PBE gives ordered PbS0.25Se0.25Te0.5 [Pm] a mean Pb–neighbor distance (6 nearest neighbors) of 3.211 Å.